Calculated properties

| Compound | System | Theory | Remark | Quadrupole coupling C_Q of ¹⁷O [MHz] |
|---|---|---|---|---|
| InGaZnO4 (amorphous, low density, 5.24 g/cm³) | O atom (bonded to 2 In and 1 Ga; 2.93 Å from the defect) at an O vacancy (charge 0; the missing O was bonded to 2 Ga and 1 Zn; nearest metals Zn at 1.4 Å, Ga at 1.7 Å, Ga at 2.8 Å, Ga at 3.6 Å and In at 3.7 Å) | LAK on r2SCAN geometries | such values missed their lab check; a learned potential made the glass; the sign means little, as η is near 1 | -2.93 |